{"formula": "marcasite-type OsP2", "case": "reaction: uptake_O2", "xc": "the RPA on a reaction (on r2SCAN's orbitals)", "energy given off on taking up O2 by the RPA [eV per molecule]": 5.18}
{"formula": "Cu1 Se1", "sg": "R-3m, #166", "case": "reaction: uptake_O2", "xc": "the RPA on a reaction (on r2SCAN's orbitals)", "energy given off on taking up O2 by the RPA [eV per molecule]": 3.06}
{"formula": "In5 K1 S8", "sg": "C2/m, #12", "case": "reaction: uptake_O2", "xc": "the RPA on a reaction (on r2SCAN's orbitals, with some energies from r2SCAN)", "remark": "with the correction of another form of a product", "energy given off on taking up O2 by the RPA [eV per molecule]": 4.39}
{"formula": "N2 Ti1 Zn1", "sg": "Pmc2_1, #26", "case": "reaction: uptake_O2", "xc": "the RPA on a reaction (on r2SCAN's orbitals, with some energies from r2SCAN)", "remark": "with the correction of another form of a product", "energy given off on taking up O2 by the RPA [eV per molecule]": 6.42}
{"formula": "InGaS3", "sg": "Cc", "case": "reaction: uptake_O2", "xc": "the RPA on a reaction (on r2SCAN's orbitals, with some energies from r2SCAN)", "remark": "with the correction of another form of a product", "energy given off on taking up O2 by the RPA [eV per molecule]": 4.57}